Computed values

- adsorbate-free Co(0001), surface Co atom (bonded to 9 Co, and to C and Co of the adsorbate; level with the adsorbate-free surface's top heavy atom; one of 3 alike) beside the adsorbed product of the step CCTBA → CO* + C11H10Co2O5* (CCTBA dissociates at its Co-C bond), coverage 1.19 × 10¹⁴ cm⁻²: r²SCAN ΔSCF on r²SCAN+rVV10 geometries (remark: its lab check passed, but had no case like this; the product may have lower forms; about the mean of a spin-split line) ΔBE(Co 2p3/2) vs. the substrate peak 0.00 eV, initial-state term of ΔE$_B$(Co 2p3/2) relative to the substrate line -0.04 eV, final-state contribution to the Co 2p3/2 core-level shift relative to the substrate peak 0.04 eV
- V_O + Cl near the interface of o-HfO$_2$(100) on amorphous SiO$_2$, offset 0.7 Å from interface no. 1 toward the interior of the orthorhombic HfO$_2$: HSE (remark: one site in one model; a lower state of another sort isn't counted; not checked against measurements) passivation energy ΔE$_{pass}$ relative to gas-phase Cl$_2$ (negative = exothermic), E$_F$ at midgap of orthorhombic HfO$_2$ -0.52 eV, passivation reaction energy (negative if exothermic) from HCl, releasing 1/2 H2 (Fermi level at mid-gap of orthorhombic HfO2) 0.46 eV
- reaction RhCp(CO)2* + O* → RhCp(CO)* + CO2* on Rh(211) precovered with 7.9 O per nm², surface cell area 1.78 nm²: harmonic transition-state theory on rev-vdW-DF2 (remark: this method missed its lab check on clean surfaces' barriers; the layer rearranges into a higher form than its reference, and a lower one may exist; an adsorbate's ring lies on the surface, and has nearly left its metal; the barrier may be too low, as DFT didn't follow the whole path; may be too fast, as any rise to the separated fragments isn't counted) log10 k$_{fwd}$ (s⁻¹ per site, unit coverages) at 200 °C -2.0, log10 k$_{fwd}$ (s⁻¹ per site, unit coverages) at 300 °C 0.6, log10 k$_{fwd}$ (s⁻¹ per site, unit coverages) at 400 °C 2.5
- Sr-site co-doped Ruddlesden-Popper Sr$_4$Ti$_3$O$_{10}$ (2 La + 2 Na per 2-formula-unit cell), lowest arrangement found, stress-free, space group Pc, the ideal Ruddlesden-Popper cell's axes a ≤ b, single domain at 0 K and fixed strain: LDA (remark: the same calculation in r2SCAN+rVV10 missed its lab check; the Ruddlesden-Popper cell can't hold tilts that may lower it; the cell is polar, so this may be a frozen ferroelectric's response; its symmetry isn't settled) lowest principal value of the static dielectric constant κ 20.6, intermediate principal static relative permittivity 79.4, static relative permittivity ε$_r$ (maximum principal value) 100
- clean AlAs(110), reaction GaCl3(g) → GaCl2* + Cl* (dissociative adsorption; GaCl2 goes to the As atom and Cl to the Al atom) at two bonded surface atoms (bare Al and bare As), 1.36 nm² cell: transition-state theory on HSE06-D3(BJ)//r²SCAN+rVV10 (remark: r2SCAN+rVV10 missed its lab check on barriers; the saddle may be that of another motion) log10 of the rate constant (s⁻¹) for reaction from the adsorbed state at 400 °C 7.7, log10 of the rate constant (s⁻¹) for reaction from the adsorbed state at 550 °C 8.6, log10 of the rate constant (s⁻¹) for reaction from the adsorbed state at 700 °C 9.3
- CH$_3$OH* → CH$_2$OH* + H* on Mo(110) precovered with 5.3 Cl/nm², surface cell area 1.12 nm²: r²SCAN+rVV10//rev-vdW-DF2 (remark: the same calculation in rev-vdW-DF2 missed its lab check on clean surfaces' barriers; the barrier may be too high, as the path starts above the reactants' lowest state; any barrier to entering the layer is left out) saddle-point energy with respect to the gaseous reactant 0.23 eV
- Pnma NiSi(010) ∥ TaN(0001) (WC-type, Ta-terminated) coincidence interface with Al on an Ni site, on the most open Ni position, 1 solute per 1.42 nm², 5:19 surface-cell ratio, 7.4° in-plane rotation, TaN under 3.5% and -3% strain: r²SCAN (remark: not checked against measurements; an idealized interface, with no sites tried inside the TaN) segregation energy from substitutional solution in the NiSi bulk (negative when the solute is bound) -1.85 eV
- ruthenium thermal ALD on the Ru(10$\bar{1}$5) surface by alternating Ru(CHD)(CO)$_3$ and O$_2$ pulses, doses: 10 Pa for 2 s then 100 Pa for 10 s, with 5 s purges, chd: 1,3-cyclohexadiene: a mean-field microkinetic model on RPBE//rev-vdW-DF2 (worse than guessing on published processes) (remark: this model missed its lab check; every site acts as a step edge in the model; the precursor already loosens a ligand as it lands; the model has no sink for the precursor's carbon, so any that stays limits growth; saturation is unsure, as dense layers rebuild the surface; no growth of Ru, with solid RuO2 favoured; that may be false, as this functional puts deposition too far uphill) net GPC (Ru, 100 °C) 0.00 atoms/nm²